DFT results

At the r²SCAN+SOC level, the cubic ZrPtPdIn(110) surface (No. 216) (thickness t = 4.6 Å) shows a mean density of states in a window of roughly ±0.2 eV centred on EF of 0.766 states/eV per atom. At the rVV10 level, a two-dimensional crystal of tetragonal UNI (No. 129) (1L) (remark: doubtful) shows a mean density of states in a window of roughly ±0.2 eV centred on EF of 1.188 states/eV per atom and a spin polarization near the Fermi level of 100 %. According to PET-OMat-S (machine-learned potential), trigonal Ba2In6Sn (No. 164) has a bulk modulus of 32 GPa. At the GAM level, Ga substituting for Si in WCoGe2Si2 (P4/mmm) (25% Ga) shows a mean density of states in a window of roughly ±0.4 eV centred on EF of 0.283 states/eV per atom. According to PET-OMat-S (machine-learned potential), a gallium-for-germanium substitution (site 1 of 3) in orthorhombic ordered Ge1.5Si1.5C2 (No. 44) (1 out of 15) has a substitution energy E_sub of -0.8 eV. According to DFT-PBEsol, a neutral cobalt vacancy defect in cubic Sc2Co6B (No. 225) (supercell size: 36 atoms) has a maximum host-atom displacement of 0.248 Å. According to DFT-HSE06, the rhombohedral Co3Zn(10-10) surface (No. 166) (thickness t = 5.1 Å) (remark: doubtful: it includes the strain energy of another functional's geometry) has a surface energy per unit area of 1.8 J m⁻². According to DFT (LDA), the tetragonal La2ScZn(110) surface (No. 99) (thickness t = 10.0 Å) has a WF of 3.2 eV. According to TM, neutral tungsten on the ruthenium site in tetragonal WRuCo2 (No. 123) (32-atom simulation cell, with respect to the elemental phases) (remark: doubtful: it includes the strain energy of another functional's geometry) has an E_form of 0.7 eV. At the DFT-r2SCAN level, the orthorhombic Ba3Rh(100) surface (No. 63) (thickness t = 10.6 Å) shows a mean NN distance of 2.944 Å, a separation of the film's two opposite outermost atomic planes of 10.01 Å and a closest atom–atom distance of 2.586 Å. At the DFT-r2SCAN level, Ba2CaPbTi4O12 (Fmm2) (remark: doubtful: the cell and its end members may not have kept one structure) shows an alloy formation enthalpy from the Pmm2 parent compounds BaPbTi2O6 and BaCaTi2O6 of 1.195 meV atom⁻¹. According to DFT-PBEsol, the hexagonal Ta4AuC2As(11-20) surface (No. 187) (thickness t = 6.5 Å) has a surface energy per unit area of 2.7 J m⁻². At the DFT-HSE06 level, a molybdenum-for-niobium substitution in tetragonal Nb4FeP (No. 124) (1 out of 16) shows a mean density of states in a window of roughly ±0.4 eV centred on EF of 0.601 states/eV per atom. According to DFT-r2SCAN, a neutral Ni vacancy in Rb2CdNiF6 (Fm-3m) (40-atom cell) (remark: not the ground state) has a total spin magnetic moment of the cell of 4.001 μB and a maximum spin magnetic moment on a single atom of 1.284 μB. At the HSE12 level, tetragonal Hf2NiZnN (No. 129) shows a mean density of states in a window of roughly ±0.2 eV centred on EF of 0.304 states/eV per atom. According to DFT (LDA), Hf substituting for Ti in 1T-TiSe2 (P-3m1) (25% Hf) has a mean density of states in a window of roughly ±0.4 eV centred on EF of 0.344 states/eV per atom. According to PET-OMat-S (machine-learned potential), tetragonal Y3AuZn2 (No. 123) has a C44 of 38.70 GPa, a Poisson's ratio from the Hill-averaged bulk and shear moduli of 0.280, a polycrystalline P-wave velocity of 3.869 km/s, a vt (polycrystal) of 2.137 km/s and a ΘD (elastic) of 249.3 K. At the PET-OMAD-S (machine-learned potential) level, TaMo7Ga4C4 (P-6m2) (middle pair) shows a pair interaction energy (negative = attractive) of -0.012 eV. At the DFT (LDA) level, orthorhombic MnRe3Al2 (No. 38) shows a mean density of states in a window of roughly ±0.4 eV centred on EF of 0.532 states/eV per atom. According to DFT-r2SCAN, the tetragonal HfRuPdGa(100) surface (No. 119) (thickness t = 8.4 Å) has a surface energy per unit area of 2.0 J m⁻². According to DFT-HSE06, an iron-for-vanadium substitution (next to 4 C and 2 N) in tetragonal Ti4V2C3N3 (No. 99) (1 out of 8) has a total spin magnetic moment of the cell of 10.41 μB and a maximum spin magnetic moment on a single atom of 3.349 μB. According to DFT-r2SCAN, a copper-for-silicon substitution in monoclinic Ba3Ga4Si2 (No. 12) (1 out of 6) has a mean density of states in a window of roughly ±0.4 eV centred on EF of 0.483 states/eV per atom. At the MS-PBEl level, a platinum-for-nickel substitution in cubic Nb6NiAu (No. 200) (1 out of 4) shows a mean density of states in a window of roughly ±0.4 eV centred on EF of 1.126 states/eV per atom. At the DFT (LDA) level, Ca4RhAg3 (R-3m) (remark: doubtful: it includes the strain energy of another functional's geometry) shows an E_f of -0.3 eV atom⁻¹. According to DFT-r2SCAN, orthorhombic FeSN (No. 31) has a Poisson's ratio from the Hill-averaged bulk and shear moduli of 0.189, a polycrystalline P-wave velocity of 8.580 km/s, a vt (polycrystal) of 5.315 km/s and a ΘD (elastic) of 802.7 K. At the DFT-HSE06 level, an iron-for-titanium substitution in 1T-titanium disulfide (1 out of 9) (remark: doubtful: the moment doesn't fit the electron count, so bands are partly filled on this k-mesh) shows a calculated maximum gap around the Fermi energy of 0.591 eV, a calculated occupied-unoccupied gap of 0.000 eV, a total spin magnetic moment of the cell of 0.999 μB and a maximum spin magnetic moment on a single atom of 1.405 μB. As measured, undoped TiS2 (P-3m1) has a band gap of 0.2 eV (approximate, degenerate semiconductor). According to DFT-PBEsol, Ni3Se4O10Cl2 (C2/m) (remark: not the ground state) has a bulk modulus of 46 GPa. At the DFT-PBEsol level, the orthorhombic ordered Cs0.75Na0.25Te(010) surface (No. 71) (thickness t = 12.9 Å) shows an E_vac − E_CBM of 2.8 eV. At the SevenNet-0 (machine-learned potential) level, monoclinic CuAg3Br2Cl6 (No. 8) (remark: doubtful: it includes the strain energy of another functional's geometry) shows an E_f of -0.4 eV atom⁻¹. At the r²SCAN+D3(BJ)-ATM level, a sulfur-for-bromine substitution in cubic ordered FrCl0.25Br0.75 (No. 221) (1 out of 12) shows a total spin magnetic moment of the cell of 1 μB and a maximum spin magnetic moment on a single atom of 0.891 μB. According to DFT-HSE06, the (001) surface of LaRhGe2 (Cmcm) (6.5 Å film) has a mean density of states in a window of roughly ±0.2 eV centred on EF of 0.402 states/eV per atom. According to optB86b-vdW, the rhombohedral LiAuH2(11-20) surface (No. 166) (thickness t = 4.7 Å) has an E_vac − E_CBM of 3.5 eV.